DFT results

r²SCAN run on Ti3CrFe2N [Fd-3m] finished: net magnetic moment μ = 0.02 μB per atom